amorphous InGaZnO4 quenched at 3 K/ps, In atom (bonded to 5 O at 2.10 to 2.27 Å), quenched structure 5, no defects | r2SCAN with semicore states (remark: such values missed their lab check, which had only other elements; a learned potential made the glass; the sign means little, as η is near 1) | quadrupole coupling constant C_Q of ¹¹⁵In 149 MHz
a-In-Zn-O (cation ratio In:Zn = 5:1), In atom (neighbours O at 2.08, 2.13, 2.15, 2.18 and 2.21 Å; H at 1.89 Å; nearest metal Zn at 3.13 Å; 1.89 Å from the defect) at an O vacancy holding one H (charge +1; as H on metal; the missing O was bonded to 4 In; nearest metals In at 2.2 Å, In at 2.3 Å, In at 2.5 Å, In at 2.7 Å and Zn at 2.9 Å) | LAK on r2SCAN geometries (remark: such values missed their lab check, which had only other elements; a learned potential made the glass) | quadrupole coupling constant C_Q of ¹¹⁵In 143 MHz | asymmetry η_Q of the quadrupole coupling tensor 0.66
amorphous indium gallium zinc oxide with an atomic ratio of In:Ga:Zn = 3:1:2, In atom (bonded to 6 O at 2.06 to 2.39 Å), quenched structure 7, no defects | r2SCAN with semicore states (remark: such values missed their lab check, which had only other elements; a learned potential made the glass) | quadrupole coupling constant C_Q of ¹¹⁵In -274 MHz
amorphous In-Ga oxide (In:Ga = 1:2), In atom (neighbours O at 2.08, 2.14, 2.20, 2.30 and 2.57 Å; H at 1.77 Å; nearest metal Ga at 3.05 Å; 1.77 Å from the defect) at an O vacancy holding one H (charge -1; as H on metal; the missing O was bonded to 4 In; nearest metals In at 2.0 Å, In at 2.1 Å, In at 2.2 Å, In at 2.8 Å and Ga at 3.3 Å) | r2SCAN meta-GGA (remark: such values missed their lab check, which had only other elements; a learned potential made the glass; metals trap two of the electrons, and in HSE06 such forms are almost never as stable as charge +1) | quadrupole coupling constant C_Q of ¹¹⁵In -303 MHz | asymmetry η_Q of the quadrupole coupling tensor 0.57
amorphous In2O3, In atom (bonded to 6 O at 2.12 to 2.35 Å), quenched structure 2, no defects | r2SCAN with semicore states (remark: such values missed their lab check, which had only other elements; a learned potential made the glass; the sign means little, as η is near 1) | quadrupole coupling constant C_Q of ¹¹⁵In -183 MHz
amorphous indium gallium zinc oxide with an atomic ratio of In:Ga:Zn = 4:1:1, In atom (bonded to 6 O; 3.80 Å from the defect) at an O vacancy (charge 0; the missing O was bonded to 2 In and 2 Ga; nearest metals Ga at 1.5 Å, Ga at 1.7 Å, In at 2.3 Å, In at 2.4 Å and Ga at 3.4 Å) | LAK on r2SCAN geometries (remark: such values missed their lab check, which had only other elements; a learned potential made the glass; the structure isn't a minimum in HSE06) | quadrupole coupling constant C_Q of ¹¹⁵In -205 MHz
amorphous In-Ga-Zn oxide (In:Ga:Zn = 1:2:1), In atom (neighbours O at 2.13, 2.14, 2.17, 2.22 and 2.24 Å; nearest metal Zn at 3.18 Å; 2.02 Å from the defect) at an O vacancy (charge +2; the missing O was bonded to 2 In and 1 Ga; nearest metals Ga at 2.0 Å, In at 2.0 Å, In at 2.9 Å, In at 3.4 Å and Ga at 3.5 Å) | LAK on r2SCAN geometries (remark: such values missed their lab check, which had only other elements; a learned potential made the glass; includes a lasting rearrangement of the glass) | quadrupole coupling constant C_Q of ¹¹⁵In -154 MHz | asymmetry η_Q of the quadrupole coupling tensor 0.71
a-In-Ga-O (cation ratio In:Ga = 2:1), In atom (bonded to 6 O; 3.49 Å from the defect) at interstitial H (charge -1; as a hydroxyl; nearest metals Ga at 2.4 Å, In at 2.5 Å, Ga at 2.6 Å, In at 2.6 Å and In at 2.7 Å) | r2SCAN meta-GGA (remark: such values missed their lab check, which had only other elements; a learned potential made the glass; metals trap two of the electrons, and in HSE06 such forms are almost never as stable as charge +1) | quadrupole coupling constant C_Q of ¹¹⁵In -225 MHz | asymmetry η_Q of the quadrupole coupling tensor 0.87
amorphous In-Ga-Zn oxide (In:Ga:Zn = 2:2:1), In atom (bonded to 6 O; 2.63 Å from the defect) at interstitial H (charge +1; as a hydroxyl; nearest metals Ga at 2.3 Å, Ga at 2.3 Å, Zn at 2.4 Å, Zn at 2.5 Å and In at 2.6 Å) | LAK on r2SCAN geometries (remark: such values missed their lab check, which had only other elements; a learned potential made the glass; includes a lasting rearrangement of the glass) | quadrupole coupling constant C_Q of ¹¹⁵In 341 MHz
amorphous In-Zn oxide (In:Zn = 1:1), In atom (bonded to 5 O at 2.05 to 2.25 Å), defect-free, quenched sample 4 | HSE06 on r2SCAN geometries (remark: such values missed their lab check, which had only other elements; a learned potential made the glass) | quadrupole coupling constant C_Q of ¹¹⁵In 147 MHz
amorphous indium gallium zinc oxide with an atomic ratio of In:Ga:Zn = 1:3:2, In atom (bonded to 6 O; 2.82 Å from the defect) at an O vacancy holding two H (charge +2; as one H on metal and a hydroxyl; the missing O was bonded to 1 In, 1 Ga and 2 Zn; nearest metals Ga at 1.7 Å, Zn at 2.1 Å, Zn at 2.3 Å, In at 2.8 Å and Ga at 3.5 Å) | LAK on r2SCAN geometries (remark: such values missed their lab check, which had only other elements; a learned potential made the glass) | quadrupole coupling constant C_Q of ¹¹⁵In 373 MHz
amorphous indium gallium zinc oxide with an atomic ratio of In:Ga:Zn = 2:1:1, In atom (bonded to 6 O; 3.95 Å from the defect) at interstitial H (charge +1; as a hydroxyl; nearest metals Zn at 2.5 Å, In at 2.6 Å, In at 2.7 Å, In at 2.9 Å and In at 3.2 Å) | HSE06 on r2SCAN geometries (remark: such values missed their lab check, which had only other elements; a learned potential made the glass; the sign means little, as η is near 1) | quadrupole coupling constant C_Q of ¹¹⁵In -228 MHz
amorphous In-Ga-Zn oxide (In:Ga:Zn = 5:1:6), In atom (bonded to 5 O; 2.61 Å from the defect) at interstitial H (charge -1; as a hydroxyl; nearest metals Zn at 2.3 Å, In at 2.6 Å, In at 2.8 Å, Zn at 2.9 Å and In at 2.9 Å) | LAK on r2SCAN geometries (remark: such values missed their lab check, which had only other elements; a learned potential made the glass; it may ionize in a larger cell; metals trap two of the electrons, and in HSE06 such forms are almost never as stable as charge +1) | quadrupole coupling constant C_Q of ¹¹⁵In 212 MHz
amorphous In-Ga-Zn oxide (In:Ga:Zn = 3:1:1), In atom (bonded to 5 O; 2.97 Å from the defect) at interstitial H (charge +1; as a hydroxyl; nearest metals Zn at 2.5 Å, In at 2.7 Å, Zn at 2.7 Å, In at 2.8 Å and Zn at 2.8 Å) | r2SCAN meta-GGA (remark: such values missed their lab check, which had only other elements; a learned potential made the glass) | quadrupole coupling constant C_Q of ¹¹⁵In 251 MHz | asymmetry η_Q of the quadrupole coupling tensor 0.26
amorphous indium gallium zinc oxide with an atomic ratio of In:Ga:Zn = 5:1:3, In atom (bonded to 6 O; 3.35 Å from the defect) at interstitial H (charge -1; as H on metal; nearest metals In at 1.9 Å, In at 1.9 Å, In at 2.5 Å, In at 2.8 Å and Zn at 3.3 Å) | r2SCAN meta-GGA (remark: such values missed their lab check, which had only other elements; a learned potential made the glass; usually not the lowest form at this charge) | quadrupole coupling constant C_Q of ¹¹⁵In -182 MHz | asymmetry η_Q of the quadrupole coupling tensor 0.35
amorphous In-Ga oxide (In:Ga = 3:1), In atom (bonded to 4 O; to 5 O without the defect; 2.23 Å from the defect) at an O vacancy (charge 0; the missing O was bonded to 2 In and 1 Ga; nearest metals Ga at 1.6 Å, In at 2.0 Å, In at 2.2 Å, Ga at 3.0 Å and In at 3.5 Å) | HSE06 on r2SCAN geometries (remark: such values missed their lab check, which had only other elements; a learned potential made the glass) | quadrupole coupling constant C_Q of ¹¹⁵In -231 MHz
amorphous In-Ga-Zn oxide (In:Ga:Zn = 10:1:1), In atom (bonded to 5 O; to 4 O without the defect; 3.53 Å from the defect) at interstitial H (charge -1; as H on metal; nearest metals In at 1.8 Å, In at 1.8 Å, In at 3.2 Å, In at 3.3 Å and In at 3.5 Å) | LAK on r2SCAN geometries (remark: such values missed their lab check, which had only other elements; a learned potential made the glass; usually not the lowest form at this charge; includes a lasting rearrangement of the glass) | quadrupole coupling constant C_Q of ¹¹⁵In 126 MHz
amorphous indium gallium zinc oxide with an atomic ratio of In:Ga:Zn = 2:1:2, In atom (bonded to 5 O; 2.78 Å from the defect) at interstitial H (charge +1; as a hydroxyl; nearest metals In at 2.5 Å, Zn at 2.7 Å, In at 2.8 Å, Ga at 2.9 Å and In at 3.1 Å) | r2SCAN meta-GGA (remark: such values missed their lab check, which had only other elements; a learned potential made the glass) | quadrupole coupling constant C_Q of ¹¹⁵In 221 MHz | asymmetry η_Q of the quadrupole coupling tensor 0.85
a-In-Zn-O (cation ratio In:Zn = 2:1), In atom (bonded to 6 O; 3.68 Å from the defect) at an O vacancy (charge +2; the missing O was bonded to 3 In; nearest metals In at 2.2 Å, In at 2.4 Å, In at 2.6 Å, In at 3.2 Å and Zn at 3.3 Å) | LAK on r2SCAN geometries (remark: such values missed their lab check, which had only other elements; a learned potential made the glass) | quadrupole coupling constant C_Q of ¹¹⁵In -177 MHz